Calculated properties

Q: What does PET-MAD-S 1.6 (machine-learned potential) give for C1 Si1 Ti1 W1 (R3m)?
A: The lowest optical phonon at the zone centre (negative if imaginary) is 175.9 cm⁻¹.

Q: What does PBEsol give for diplatinum silicide (P63/mmc) (pressure: 4 GPa)?
A: The density of states within about 0.2 eV of the Fermi level is 0.424 states/eV per atom.